## S₂Se₆Sn₃Ta [P3m1], Se_Sn× (site 3 of 3), 48-atom cell, chemical potentials of the pure elements
PET-MAD-S 1.6 (machine-learned potential) results
remark: doubtful: it includes the strain energy of another functional's geometry
energy of formation: 2.11 eV

## C₄Ge₃Si₅Sn₂ [P1], V_Si× (site 2 of 5), 28-atom cell, chemical potentials of the pure elements
PBEsol results
energy of formation: 0.09 eV

## Zn3S2Se [Pm], neutral Zn vacancy (site 6 of 6), 24-atom cell, from the pure elements
PBEsol results
energy of formation: 3.71 eV

## MoS₂Te₆W₃ [Pmm2], S_W× (site 2 of 3), 48-atom cell, chemical potentials of the pure elements
HSE06 results
remark: doubtful: it includes the strain energy of another functional's geometry
energy of formation: 4.33 eV

## Au₂SbY₅ [I4/mcm], Yᵢ×, 32-atom cell, chemical potentials of the pure elements
r2SCAN results
energy of formation: 3.33 eV

## Cd3Hg2Se5 [Cm], neutral Se interstitial, 30-atom cell, from the pure elements
optB88-vdW results
remark: doubtful: it includes the strain energy of another functional's geometry
energy of formation: 1.56 eV

## C₆GeSi₆Sn [Cm], Snᵢ×, 28-atom cell, chemical potentials of the pure elements
PET-MAD-S 1.6 (machine-learned potential) results
energy of formation: 10.41 eV

## Ge₅TeY₈ [I4̄], Teᵢ×, 28-atom cell, chemical potentials of the pure elements
r2SCAN+SOC results
remark: doubtful: it includes the strain energy of another functional's geometry
energy of formation: 0.73 eV